Mo$_{2}$C (Pbcn), Bi-on-C substitution by PBEsol on r2SCAN geometries (remark: not checked against measurements) -> heat of solution of bismuth (references: bulk Bi, diamond-phase carbon) 8.95 eV